First-principles data

[r2SCAN] CaHg3Sn(100) surface (No. 221): surface energy σ = 0.45 J m-2
[r2SCAN] Hf2Ni3Si(11-21) surface (No. 194), spin-unpolarized: surface energy σ = 2.34 J m-2
[HSE06] K3Cr(O2)4 (I-42m): computed band gap = 4.00 eV
[r2SCAN] Mg8CdIr7F48 (No. 148): volume = 12.7 Å³ per atom
[r2SCAN] Ta2Be3 (No. 63): G-modulus = 135 GPa, elastic modulus (E) = 325 GPa
[r2SCAN+rVV10] PtBrCl (R-3m): magnetic moment per atom = 0.00 μB per atom
[HSE06] ordered Mg0.5Zn0.5Se (No. 160): computed band gap = 2.68 eV
[r2SCAN+rVV10] indium(III) selenide (In2Se3) (No. 164): ΔE_f = -0.65 eV per atom [measured: In2Se3 (phase not stated): formation enthalpy = -82 kcal/mol (298 K)]
[r2SCAN] La3Mg5 (No. 65), F_i defect: single-atom fluorine binding energy in the host = 5.32 eV, ΔV_rel(F_i) = -17.3 Å³, net cell magnetic moment change ΔM for one added F atom = 0.00 μ_B
[r2SCAN] Ta3Mo(110) surface (No. 71): E_vac − E_F = 4.24 eV
[PBEsol] spinel zinc indate: computed minimum direct band gap = 1.28 eV
[r2SCANh] Hf2ZrN4 (Cmcm): volume = 11.9 Å³ per atom
[HSE06 with spin-orbit coupling where it matters, at 300 K] BaNd2ZnO5 (No. 140) (remark: without spin-orbit coupling): density of states effective mass for electrons m_de with the HSE06 hybrid functional = 0.82 m₀
[HSE06] CdGaPS (R3m): ΔE_f = -0.61 eV per atom
[HSE06] ordered Mg0.25Hg0.25Cd0.5Te (No. 82): computed minimum direct band gap = 1.55 eV
[r2SCAN+rVV10] C2N2S(011) surface (No. 64): surface energy σ = 0.10 J m-2